DFT results

trigonal CoPt₂Hf₃Se₁₂ (space group P3̄1m) was studied in r2SCAN+rVV10, where its E_form equals -0.95 eV per atom.
Within DD-r2SCANH with spin-orbit coupling, B5SeS4 (space group P-1) is found to have a smallest vertical gap relative to the band gap Eg, both from DD-r2SCANH of 0.45 eV.
Within r2SCAN+U, orthorhombic Pb₂Mn₇O₉ (space group Imm2) is found to have an E_form of -1.79 eV per atom.
Within a study of an altermagnet's splitting in HSE06 (with r2SCAN's k-mesh correction), orthorhombic FeOF (space group Pmn2₁) is found to have a mean AM spin splitting at the HSE06 level of 0.079 eV.
Within r2SCAN+rVV10, orthorhombic Na₂BaCdP₂ (space group Pmc2₁) is found to have an elastic shear modulus of 15.3 GPa and an E of 39.3 GPa.
cubic TlMoO₃ (space group Fd3̄m) was studied in r2SCAN meta-GGA, where its maximum local moment m_max equals 0.51 μB, its magnetization equals 0.14 T, its magnitude of the spin polarization at the Fermi level equals 91 % and its energy change from FM to the most stable non-FM ordering equals 38 meV per magnetic atom.
NbI3Br2 (space group P-1) was studied in r2SCAN+D4, where its total magnetic moment per atom equals 0.00 μB per atom.
Within HSE06 hybrid DFT, CsBCl4 (space group P42/nmc) is found to have a calculated energy band gap of 6.76 eV.
Rb2AuI (space group Fm-3m) was studied in r2SCAN meta-GGA, where its V/N equals 39.4 Å3/atom.
monoclinic PbBe(OH)₄ (space group P2₁) (compare: mixture) was studied in GGA-PBE, where its volume per atom (PBE) equals 9.92 Å3/atom and its PBE formation energy equals -1.342 eV per atom.
Rb2MnBr5 (space group P4/mmm) was studied in r2SCAN+U, where its FM stabilisation energy with both spin configurations on a common structure equals -23.0 meV per magnetic atom, its change in ferromagnetic stabilization energy per 1% increase in volume equals -1.48 meV per magnetic atom, its volume change on going from antiparallel to parallel spin order equals -0.65 % and its moment magnitude with parallel spin alignment relative to that with antiparallel alignment equals 1.01.
Within r2SCAN meta-GGA, Li2TbMg4 (space group I4/mmm) (remark: 4f levels left out) is found to have a calculated energy band gap of 0.00 eV.